Simulation summary

trimethylsilylated α-cristobalite SiO₂(101) with 2.4 OSiMe3 and 2.4 OH per nm², etch step (*O)Si(CH3)3 + HF(g) + NH3(g) → (*O)SiF(CH3)2 + CH4(g) + NH3(g) (HF replacing CH3, with NH3 as the proton's relay), surface unit cell of 1.63 nm² | RPBE//r2SCAN+rVV10 (remark: not checked against measurements) | E_ads of both molecules together before reaction (negative if bound) -0.52 eV | ΔE_rxn (separated reactants → separated products) -2.09 eV | energy of reaction at the most favorable site found, from isolated reactants to desorbed products -2.22 eV | reaction energy to the adsorbed products, referenced to the separated reactants, excluding desorption -1.80 eV